Computed values

Q: What does BEEF-vdW give for a (0 0 1)-oriented surface of monoclinic CaSe2O5 (calcium diselenite) in #15 (8.0 Å film) (remark: doubtful: it includes the strain energy of another functional's geometry)?
A: The surface energy is 0.27 J/m2.

Task: estimate the PBEsol+DMFT result for A15 Mo3Si in Pm-3n.
Answer: largest lasting moment of a d shell in the paramagnet 0.042 μB, largest instantaneous moment of a d shell 1.739 μB and mass enhancement of the quasiparticles 1.095